Simulation summary

[r2SCAN+rVV10] initially bare amorphous InGaZnO4, after replacing 7.7 O per nm² by 2 Cl each, removal of one surface atom as InCl3(g), 1.16 nm² cell (remark: not checked against measurements; a rebuilt layer, which a real surface needn't reach; an upper bound; one patch of a glass that a learned potential made): removal energy (at the easiest site found, with any ligands taken from the surface) = 1.34 eV
[RPBE on rescaled rev-vdW-DF2 geometries] inward hopping of H atoms at the NiSi(111) surface with Ni/Si termination, axes b < a < c, the most weakly bound atom of an adsorbed layer of 10.4 H atoms/nm² (8 per cell), with the others left on the surface, from its most stable site on the surface to that up to 2.15 Å deep (remark: not checked against measurements; metastable, as a structure with two adatoms bonded lies lower): overall barrier (without zero-point energy) = 0.52 eV
[r2SCAN+rVV10] bcc Nb (remark: has imaginary modes): change in relaxed volume from rev-vdW-DF2's = 0.2 %
[r2SCAN+rVV10] Si(111), each top Si atom capped by one H, after adsorption of 6.9 H nm⁻², removal of one surface atom as SiH4(g), 1.15 nm^2 surface supercell (remark: not checked against measurements; a rebuilt layer, which a real surface needn't reach; an upper bound): removal energy (at the easiest site found, with any ligands taken from the surface) = 1.34 eV
[HSE06 on r2SCAN geometries] amorphous mixed oxide of indium, gallium and zinc in the atomic proportions 10:1:1, In atom (bonded to 6 O; to 5 O without the defect; 3.04 Å from the defect) at an O vacancy (charge 0; the missing O was bonded to 3 In; nearest metals In at 1.8 Å, In at 1.8 Å, In at 3.0 Å, In at 3.2 Å and In at 3.5 Å) (remark: such values missed their lab check, which had only other elements; a learned potential made the glass; the sign means little, as η is near 1): quadrupole coupling C_Q of ¹¹⁵In = -327 MHz
[rev-vdW-DF2] CH3C(CH2)NCCHN adsorbate on Ni-terminated δ-Ni2Si(100) (lattice axes b < a < c): net Bader charge on the adsorbate = -1.10 e, work function change on adsorption (one adsorbate per 1.05 nm²) = -0.45 eV, highest harmonic wavenumber of the adsorbate = 3108 cm-1
[scalar-relativistic r2SCAN] pair of neutral Sn and Lu atoms in vacuum, state: lowest found, energy reference: free atoms (remark: not checked against measurements): interaction energy (2.6 Å apart) = -1.965 eV
[DFT (PBEsol)] Al2O3 (R-3c), corundum lattice, loaded perpendicular to (0001) at constant lateral cell dimensions: true tensile stress (at 1.2% tensile strain) = 5.49 GPa, true tensile stress (at 3% tensile strain) = 13.3 GPa, true tensile stress (at 6% tensile strain) = 25.5 GPa, true tensile stress (at 9% tensile strain) = 36.4 GPa, true tensile stress (at 12% tensile strain) = 46.1 GPa
[HSE06 on r2SCAN+rVV10 geometries] the 180° domain wall on (11-20) in wurtzite Al0.750Y0.250N, the armchair inversion boundary, one random arrangement of 240 sites (remark: not checked against measurements): wall energy = 222 mJ/m²
[B2GP-PLYP-D3(BJ)//ωB97X-D3(BJ)] gas-phase dissociation Nb(NtBu)Cl3 → Nb(NtBu)Cl2 + Cl (remark: not checked against measurements): bond dissociation energy at 0 K = 4.70 eV
[HSE06 hybrid DFT] baddeleyite-type HfO2, point defect Te(O), 3-fold Hf-coordinated O site, mean distance 2.08 Å, total magnetic moment 0 μB for q = +2 and 1 μB for q = +1 (remark: it has rearranged away from the named sites; one charge is never the lowest (negative U); from an extrapolated curve; such barriers missed their lab check, and real ones can be far lower): classical capture barrier from the configuration-coordinate curves (electron capture at charge +2) = 0.13 eV
[transition-state theory on r2SCAN+rVV10] amorphous Si3N4, surface groups: 4.3 NH2/nm² + 4.3 NH/nm², reaction N-H* + Ru(tmm)(CO)3 → N-Ru(CO)3(tmm·H)* (Ru(tmm)(CO)3 = tricarbonyl(trimethylenemethane)ruthenium) at a full inhibitor layer of hexafluoroacetylacetone (enol) (bound by Hhfac + NH2* → C5HO2F6* + NH3; 1.7 per nm²), 1.16 nm² slab cell, gas phase at 10 Pa (remark: not checked against measurements; from a constrained structure, not a true saddle; its edge-sharing tetrahedra may be unusually reactive; one patch of a glass that a learned potential made; the product can fall back, so it assumes a further step that takes 1 s; the slab has a lower form; with estimated vibrations): log10 of the net rate per site in s⁻¹, ignoring competing reactions (150 °C) = -28.4, log10 of the net rate per site in s⁻¹, ignoring competing reactions (250 °C) = -23.4, log10 of the net rate per site in s⁻¹, ignoring competing reactions (350 °C) = -21.5
[ωB97X-D3(BJ)] gaseous Si(OtBu)3, name: tris(tert-butoxo)silicon: zero-point energy = 10.401 eV
[transition-state theory on HSE06-D3(BJ)//r2SCAN+rVV10] hydroxylated monoclinic ZrO2(-111) with 4.5 bridging OH nm⁻², reaction O-H* + Hf(NEtMe)4 → O-Hf(NEtMe)3* + HNEtMe (Hf(NEtMe)4 = tetrakis(ethylmethylamido)hafnium), 1.33 nm² slab cell, gas phase at 10 Pa (remark: r2SCAN+rVV10 missed its lab check on sticking probabilities; includes a rearrangement of the surface; with estimated vibrations): log10 of the rate constant of the reaction from the adsorbed state in s⁻¹ (250 °C) = 11.3
[LAK] CuNiSb2 (P-3m1), r2SCAN-relaxed structure: mean Fermi velocity = 9.28 ×10⁵ m/s
[r2SCAN+rVV10] RuCpEt(CO)2 adsorbed on bare RuO2(110), intact molecule, surface coverage 0.85 nm^-2 (remark: the slab's magnetism is unchecked; the slab's magnetism is probably much exaggerated): deformation energy of the surface = 0.09 eV, deformation energy of the adsorbate = 0.16 eV, interaction energy of the deformed adsorbate and surface = -2.19 eV, nonlocal dispersion term of the adsorption energy = -0.75 eV
[DFT (PBEsol)] MoSi2 (I4/mmm), randomly located nitrogen interstitial defects (N_i), 5.8 defects per 100 lattice sites: typical distance from N to the nearest N = 3.36 Å, typical distance from N to the nearest Mo = 2.05 Å, typical distance from N to the nearest Si = 1.77 Å, typical distance from Mo to the nearest Mo = 3.14 Å, typical distance from Mo to the nearest Si = 2.54 Å, typical distance from Si to the nearest Si = 2.58 Å
[transition-state theory on ωB97M-V//r2SCAN+rVV10] a-SiO2 (4.1 OH/nm²), reaction O-H* + Ru(chd)(CO)3 → O-Ru(CO)3(chd·H)* (Ru(chd)(CO)3 = tricarbonyl(1,3-cyclohexadiene)ruthenium) at a full inhibitor layer of bis(dimethylamino)dimethylsilane (bound by SiMe2(NMe2)2 + H* → SiC4H12N* + C2H7N; 2.1 per nm²), less one molecule per cell,, 1.45 nm² slab cell, gas phase at 10 Pa (remark: not checked against measurements; an unconfirmed saddle; one patch of a glass that a learned potential made; the product can fall back, so it assumes a further step that takes 1 s; the reference layer relaxed to a lower form; the slab has a lower form; with estimated vibrations): log10 of the net rate per site in s⁻¹, ignoring competing reactions (150 °C) = -13.2, log10 of the net rate per site in s⁻¹, ignoring competing reactions (250 °C) = -13.7, log10 of the net rate per site in s⁻¹, ignoring competing reactions (350 °C) = -13.9
[r2SCAN meta-GGA] amorphous In-Ga-Zn oxide (In:Ga:Zn = 2:1:1), Ga atom (bonded to 4 O; 3.54 Å from the defect) at interstitial H (charge +1; as a hydroxyl; nearest metals In at 2.4 Å, In at 2.5 Å, Ga at 2.6 Å, In at 2.8 Å and In at 3.0 Å) (remark: not checked against measurements; a learned potential made the glass; without the cell's charged background, about 0.2 eV higher per unit of positive charge; with the core hole its sign may differ): initial-state Ga 1s binding-energy shift (relative to its element's mean in the defect-free film) = -0.20 eV, initial-state Ga 1s binding-energy shift (relative to the same atom without the defect) = 0.01 eV
[r2SCAN meta-GGA] Al3Sc (Pm-3m), L12 structure: lattice constant a = 4.083 Å [lab value: a = 4.104 Å (cubic)]
[DD-r2SCAN + one-dimensional multiphonon theory with HSE06 coupling] diamond-cubic Ge, point defect Pt(Ge), total spin moment of 1 μB in the +1 charge state and 0 μB in the 0 charge state (remark: the spin is unsure; such values missed their lab check badly, and real capture can be far faster): direct multiphonon capture cross-section at 300 K (hole capture at charge 0) = 9.7e-14 cm²
[DFT (PBEsol)] fcc Rh Σ5 (001) twist grain boundary containing Ag, solute concentration at the boundary of 1 atom/0.72 nm² (remark: the same calculation in r2SCAN missed its lab check): segregation energy from a substitutional site in bulk Rh (negative if bound) (most stable site) = -0.69 eV
[transition-state theory on optB88-vdW//r2SCAN+rVV10] clean Ru(0001) surface, reaction Ru(tmm)(CO)3 → Ru(tmm)(CO)2* + CO* (Ru(tmm)(CO)3 = tricarbonyl(trimethylenemethane)ruthenium) at a full inhibitor layer of CF3COOH (bound by CF3COOH → C2O2F3* + ½ H2; 6.3 per nm²), 1.57 nm² slab cell, gas phase at 10 Pa (remark: not checked against measurements; a structure isn't fully relaxed; a surface atom is drawn up, over an unknown barrier; from a constrained structure, not a true saddle; its electronic state is in doubt; other bonds change too; the final products' energy is unknown; the inhibitors move aside, over an unknown barrier; the top may be a constrained point on the way into the layer; with estimated vibrations): log10 of the net rate per site in s⁻¹, ignoring competing reactions (150 °C) = -64.8, log10 of the net rate per site in s⁻¹, ignoring competing reactions (250 °C) = -52.6, log10 of the net rate per site in s⁻¹, ignoring competing reactions (350 °C) = -44.3
[transition-state theory on r2SCAN+rVV10] clean Mo(110) surface, phenylphosphonic acid adsorbed, 1.12 nm² slab cell, gas phase at 10 Pa: log10 of the equilibrium fractional coverage by the intact molecule, ignoring reactions (250 °C) = 0.0
[CCSD(T)//ωB97X-D3(BJ)] gas-phase dissociative ionization e⁻ + CrO2HEt → CrO2Et + H⁺ + 2 e⁻ (remark: not checked against measurements; some of this molecule's thresholds have a large triples correction): thermochemical threshold energy at 0 K = 16.04 eV
[r2SCAN-D4//ωB97X-D3(BJ)] gas-phase dissociative ionization e⁻ + HfMe(NMe2)2 → HfMe(NMe2) + NMe2⁺ + 2 e⁻ (remark: not checked against measurements; the spin-orbit correction may lower a closed shell slightly too much; a ground state's spin is unsure; the ion is taken intact, though it has a lower isomer): thermochemical threshold energy at 0 K = 12.54 eV
[PBE0-D3(BJ)//ωB97X-D3(BJ)] F⁻ formation from gaseous TiF2Cl by electron-induced ion-pair dissociation, leaving TiFCl⁺ (remark: not checked against measurements; an electronic state is unsure): thermochemical threshold energy at 0 K = 10.85 eV
[r2SCAN+rVV10] butanal adsorbed on W(110), with half a layer of O in threefold hollows (2×1), intact molecule, surface coverage 0.88 nm^-2 (remark: not checked against measurements): adsorption energy (negative if bound) = -1.87 eV
[transition-state theory on PBE0-D3(BJ)] gas-phase reaction TaF4(OtBu) → TaF4(OH) + Me2C=CH2 (remark: not checked against measurements): log10 of the high-pressure rate constant in s⁻¹ (200 °C) = -2.4, log10 of the high-pressure rate constant in s⁻¹ (300 °C) = 0.5, log10 of the high-pressure rate constant in s⁻¹ (400 °C) = 2.6
[r2SCAN+rVV10] polar orthorhombic (Pca21) ZrO2 with La on 12.5% of the cation sites and compensating vacancies on 3.12% of the O sites, with the dopants filling adjacent cation planes in turn, normal to the polar phase's b axis, stress-free, Zr28La4O62 cell: volume per cation site = 35.22 Å³, mean polar displacement of the anions from their fluorite sites = 0.241 Å
[harmonic free energies on optB88-vdW//rev-vdW-DF2] N-covered NiAl(100) surface with Al termination (atomic N adlayer), cell cross-section 1.0 nm^2 (remark: not checked against measurements; rough, and ignores reactions; a lower bound, as no denser layer was counted): equilibrium coverage (200 °C, under 10 Pa of N2) = 12.1 per nm², equilibrium coverage (300 °C, under 10 Pa of N2) = 12.1 per nm², equilibrium coverage (400 °C, under 10 Pa of N2) = 12.1 per nm²
[B2GP-PLYP-D3(BJ)//ωB97X-D3(BJ)] gas-phase dissociation Y(OMe) → Y + OCH3 (remark: not checked against measurements; an atom's spin-orbit lowering may be too small): bond dissociation energy at 0 K = 5.27 eV